rev-vdW-DF2 run on CLu4O2Se2 in R-3m finished: calculated least direct gap = 0.89 eV